Simulation summary

At the HSE06 level, TaGaAs (space group P4/nmm, no. 129) shows a calculated band gap of 0.00 eV. According to r2SCAN, InAlSe2 (space group C2/c) has a lowest optical phonon at the zone centre (negative if imaginary) of 24.01 cm⁻¹.